Calculated properties

compound; case; method; computed band gap [eV]
Sb2OTe2; nanosheet, -0.75% equibiaxial in-plane strain; HSE06@PBE; 1.44